Computed values

1. the reaction CO2* → CO* + O* on Ir(100): harmonic transition-state theory on RPBE//rev-vdW-DF2 log10 of the backward rate constant in s⁻¹ (300 °C, per site at unit coverages) 1.6, log10 of the reaction probability per collision from the gas (300 °C) -9.3
2. the reaction SiH4* + I* → SiH3* + HI* on Si-terminated tetragonal MoSi2(112) precovered with 5.6 I per nm², 1.24 nm² cell: harmonic transition-state theory on rev-vdW-DF2 (remark: this method missed its lab check on clean surfaces' barriers; the surface itself rearranges; the search may have missed a lower arrangement of the layer) log10 of the backward rate constant in s⁻¹ (300 °C, per site at unit coverages) 4.6
3. SiH2I–I bond-breaking step SiH2I2* → SiH2I* + I* on Si-terminated Mo3Si(110) with 3.0 CO nm⁻² preadsorbed, simulation cell of 1.35 nm² in the surface plane: harmonic transition-state theory on RPBE//rev-vdW-DF2 (remark: an adsorbed state may be short-lived) log10 of the backward rate constant in s⁻¹ (300 °C, per site at unit coverages) 7.8
4. reaction cyclo[C(CH3)(NCH3)N(CH3)SiH]* → cyclo[C(CH3)(NCH3)N(CH3)Si]* + H* on Ni/Si-terminated NiSi(010) (axes b < a < c): harmonic transition-state theory on RPBE//rev-vdW-DF2 (remark: a bond is so stretched that an adsorbate may be little more than its pieces; only an estimate, as no saddle converged) log10 of the backward rate constant in s⁻¹ (300 °C, per site at unit coverages) 8.6